HAlO2, atomically thin sheet, -1.2% in-plane uniaxial strain perpendicular to the shortest lattice vector / GGA-PBE / electron affinity 1.45 eV
gallium monoselenide (GaSe), atomically thin sheet, isotropic in-plane strain of +1% / DFT-LDA / electron affinity 4.07 eV
GST-124 (GeSb2Te4), atomically thin sheet / r2SCAN+rVV10 (remark: doubtful) / electron affinity 4.16 eV
PbSnS2, atomically thin sheet / RPBE (remark: doubtful) / electron affinity 3.31 eV
PtS2, sheet, on the lattice of PtSe2 / GGA-PBEsol / electron affinity 4.83 eV
lead monoselenide (PbSe), atomically thin sheet / HSE06@PBE / electron affinity 3.01 eV
Bi3SbTe6, atomically thin sheet, isotropic in-plane strain of +0.5% / HSE06@PBE / electron affinity 4.19 eV
stannic selenide (SnSe2), atomically thin sheet, at the lattice parameters of PtSe2 / HSE / electron affinity 4.86 eV
dibismuth tritelluride (Bi2Te3), atomically thin sheet / PBE+D3 / electron affinity 4.47 eV
platinic oxide (PtO2), atomically thin sheet / r2SCAN+rVV10 / electron affinity 5.31 eV
NiIBr, atomically thin sheet, isotropic in-plane strain of +2% / GGA-PBEsol (remark: doubtful) / electron affinity 4.79 eV
Mo2S3Se, atomically thin sheet / GGA-PBE (remark: doubtful) / electron affinity 4.35 eV
WMoS4, atomically thin sheet, isotropic in-plane strain of -0.75% / HSE06@PBE / electron affinity 3.63 eV
germanium(II) sulfide (GeS), atomically thin sheet / GGA-PBE / electron affinity 3.35 eV
ZrSSe, atomically thin sheet / r²SCAN / electron affinity 5.31 eV
anhydrous magnesium chloride (MgCl2), atomically thin sheet / rSCAN / electron affinity 1.69 eV
Sb3ScSe2Te4, atomically thin sheet, at the lattice parameters of Sb3GaSe2Te4 / GGA-PBE (remark: doubtful) / electron affinity 3.98 eV
Hf2ZrS5Se, sheet / WC / electron affinity 5.30 eV
HfTiN2Cl2, atomically thin sheet, at the lattice parameters of HfZrN2Cl2 / GGA-PBEsol (remark: doubtful) / electron affinity 5.55 eV
SiF4, sheet / DFT-LDA / electron affinity 3.78 eV
tungsten(IV) telluride (WTe2), atomically thin sheet, -3% uniaxial strain along the shortest lattice vector / GGA-PBEsol / electron affinity 3.53 eV
cobalt dichloride (CoCl2), atomically thin sheet, isotropic in-plane strain of +3.6% / RPBE / electron affinity 5.81 eV
indium sesquitelluride (In2Te3), atomically thin sheet, at the lattice parameters of Sb2Te3 / GGA-PBE / electron affinity 3.95 eV
HfZr2S6, atomically thin sheet, +3% in-plane uniaxial strain perpendicular to the shortest lattice vector, other dimensions fixed / DFT-LDA / electron affinity 5.48 eV
GeBi2Se2Te2, atomically thin sheet / HSE06@PBE (remark: doubtful) / electron affinity 5.43 eV
platinum(IV) selenide (PtSe2), atomically thin sheet / GGA-PBEsol / electron affinity 4.34 eV
Zr2Se3S, atomically thin sheet / PW91 / electron affinity 5.27 eV
Bi2STe2, atomically thin sheet / GGA-PBEsol (remark: doubtful) / electron affinity 4.98 eV
In2SeS, sheet, +1% biaxial strain in its plane / PBE+D4 (remark: doubtful) / electron affinity 4.46 eV
InGaSSe, atomically thin sheet, isotropic in-plane strain of +1% / r²SCAN (remark: doubtful) / electron affinity 4.48 eV
HfSn2SSe5, atomically thin sheet, -0.5% uniaxial strain along the shortest lattice vector / HSE06@PBE (remark: doubtful) / electron affinity 5.45 eV
MoSSe, atomically thin sheet / HSE (remark: doubtful) / electron affinity 4.19 eV